Compound & Space group & System & Theory & Direction-averaged κL for 50 nm grains at room temperature from the phonon BTE with an MLIP [W/(m·K)] \\
\hline
CdFe2O4 & Fd-3m, #227 & temperature: 300, grain: 50 & Boltzmann equation in PET-OMat, on a structure that the potential relaxed and DFT didn't & 4.68 \\
TlAg2LaO4 & P-3m1, #164 & temperature: 300, grain: 50 & Boltzmann equation in PET-MAD, on a structure that the potential relaxed and DFT didn't & 2.03 \\
AlTe & P63/mmc, #194 & temperature: 300, grain: 50 & Boltzmann equation in PET-MAD, on a structure that the potential relaxed and DFT didn't & 5.48 \\
HfW6O14 & P3, #143 & temperature: 300, grain: 50 & Boltzmann equation in PET-MAD, on a structure that the potential relaxed and DFT didn't & 3.70 \\